hexagonal Y3CHSe2 (P6_3/mmc, No. 194)
functional: r2SCAN
formation energy per atom: -1.50 eV atom⁻¹

cotunnite-type ZrO2
functional: PBE
formation energy per atom: -3.30 eV atom⁻¹
expt.: ZrO2 (phase not stated): formation enthalpy = -3.782 eV/atom (298 K)

Li2CdSi (R-3m)
functional: r2SCAN
formation energy per atom: -0.21 eV atom⁻¹

hexagonal Cu4Na4Se3S (P6_3/mmc, No. 194)
functional: r2SCAN
formation energy per atom: -0.75 eV atom⁻¹

PuCoAl (P-62m)
functional: r2SCAN
formation energy per atom: -0.30 eV atom⁻¹

Cs2O (Pbcn)
functional: r²SCAN+rVV10
formation energy per atom: -1.14 eV atom⁻¹
expt.: Cs2O (R-3m): formation enthalpy = -82.1 kcal/mol, or -1.19 eV/atom (298 K)

Ga3PSe3 (Pc)
functional: r²SCAN+rVV10
formation energy per atom: -0.64 eV atom⁻¹

tetragonal Ga2CdTe4 (I-42m, No. 121)
functional: HSEsol
formation energy per atom: -0.45 eV atom⁻¹

MoI3 (Pmmn)
functional: r²SCAN+D4
formation energy per atom: -0.39 eV atom⁻¹
expt.: MoI3 (phase not stated): formation enthalpy = -113 kJ/mol

GdLuOsPt (F-43m)
functional: r2SCAN
formation energy per atom: -0.68 eV atom⁻¹

orthorhombic NiTaZr (Pnma, No. 62)
functional: r2SCAN
formation energy per atom: -0.17 eV atom⁻¹

trigonal Ru2Sr2Ba2O9 (P321, No. 150)
functional: r2SCAN
formation energy per atom: -2.30 eV atom⁻¹

ZrNiGa (Pnma), no spin
functional: PBE
formation energy per atom: -0.62 eV atom⁻¹

tetragonal TcSr2CsO6 (I-4, No. 82)
functional: r2SCAN
formation energy per atom: -2.23 eV atom⁻¹

spinel Cr2CdO4 (Fd-3m, No. 227)
functional: PBE
formation energy per atom: -1.73 eV atom⁻¹

rhombohedral MoRbS2 (R-3m, No. 166)
functional: r2SCAN
formation energy per atom: -0.97 eV atom⁻¹

orthorhombic RuSc2Pu (Cmmm, No. 65)
functional: PBE
formation energy per atom: -0.28 eV atom⁻¹

rhombohedral VTiCl6 (R3, No. 146)
functional: r²SCAN+U
formation energy per atom: -1.64 eV atom⁻¹

triclinic NbAlEuKO6 (P1, No. 1)
functional: r2SCAN
formation energy per atom: -2.94 eV atom⁻¹

rhombohedral NbZr4Ga2N3 (R3m, No. 160)
functional: PBE
formation energy per atom: -1.18 eV atom⁻¹

hexagonal HfNF (P6_3/mmc, No. 194)
functional: r2SCAN
formation energy per atom: -2.80 eV atom⁻¹

tetragonal FeCs2F6 (I4/mmm, No. 139)
functional: PBE
formation energy per atom: -2.46 eV atom⁻¹

hexagonal NbC (P6_3/mmc, No. 194)
functional: r2SCAN
formation energy per atom: -0.26 eV atom⁻¹
expt.: NbC (Fm-3m): formation enthalpy = -138 kJ/mol (298 K)

orthorhombic Ni3CoTmB4 (Pmm2, No. 25), treated as non-magnetic
functional: PBE
formation energy per atom: -0.47 eV atom⁻¹